Computed values

Calculations on SrCa2P2 (P-3m1, no. 164) with GLLB-SC yield a hole conductivity effective mass (directional harmonic mean) of 0.824 m₀. Calculations on BeZnSi2P4 (I-4, no. 82) with DFT (PBEsol) yield a hole conductivity effective mass (directional harmonic mean) of 0.293 m₀, an arithmetic mean of the Voigt and Reuss shear moduli of 62.11 GPa, a polycrystalline Young's modulus (Hill) of 153.1 GPa, a C11 of 153.9 GPa and a C12 of 63.68 GPa. With DFT (PBEsol), we obtain for Mg3Ge2CN6 (C2/m) (remark: doubtful: it relaxed to a cell whose proportions differ from the given one's by over 8%) a hole conductivity effective mass (directional harmonic mean) of 0.963 m₀, a highest Γ-point phonon frequency of the simulation cell of 2007 cm-1 and a mixing energy relative to MgCN2 and MgGeN2 in the R-3m structure of 357.7 meV per atom. Calculations on ordered GaP0.8Sb0.2 (R3m, no. 160) with mBEEF (remark: doubtful: the gap is so narrow that the bands may be inverted) yield a hole conductivity effective mass (directional harmonic mean) of 0.192 m₀. With DFT (LDA), we obtain for Ca2SnSe2S (Imm2, no. 44) a hole conductivity effective mass (directional harmonic mean) of 0.264 m₀, an arithmetic mean of the Voigt and Reuss shear moduli of 34.91 GPa, a polycrystalline Young's modulus (Hill) of 87.69 GPa, a VRH Poisson's ratio of 0.256 and a polycrystalline longitudinal sound velocity of 4.909 km s⁻¹. Calculations on Mg3HgS2Te2 (P3m1) with OFR2 yield a hole conductivity effective mass (directional harmonic mean) of 0.288 m₀. Calculations on MgAlInS4 (P222, no. 16) with vdW-DF yield a hole conductivity effective mass (directional harmonic mean) of 1.512 m₀ and a mixing energy relative to MgIn2S4 and MgAl2S4 in the P-42m structure of 0.364 meV per atom. With TASK, we obtain for Na2MoF5 (P4/mmm, no. 123) (remark: not the ground state; doubtful) a hole conductivity effective mass (directional harmonic mean) of 2.512 m₀. With DFT (PBEsol), we obtain for KZrAsO5 (C2/c, no. 15) (remark: doubtful) a hole conductivity effective mass (directional harmonic mean) of 0.772 m₀. Calculations on Sc2TiSnO7 (Cm, no. 8) with DFT (PBEsol) (remark: doubtful) yield a hole conductivity effective mass (directional harmonic mean) of 2.230 m₀. With AM05, we obtain for Au2CdHfSe2Te2 (Fmm2) a hole conductivity effective mass (directional harmonic mean) of 0.508 m₀. With DFT (PBEsol), we obtain for strontium trisulfide (SrS3) (Pc, no. 7) a hole conductivity effective mass (directional harmonic mean) of 0.871 m₀, an arithmetic mean of the Voigt and Reuss shear moduli of 13.32 GPa, a polycrystalline Young's modulus (Hill) of 35.54 GPa, a highest Γ-point phonon frequency of the simulation cell of 463.7 cm-1, a VRH Poisson's ratio of 0.334 and a polycrystalline longitudinal sound velocity of 4.095 km s⁻¹.